First-principles data

Task: estimate the RPBE result for SrPd5Sn3 (130) in Cmcm.
Answer: workfunction 3.88 eV

Task: estimate the r²SCAN result for Ni2TaAl (331) in Fm-3m (non-spin-polarized).
Answer: workfunction 4.59 eV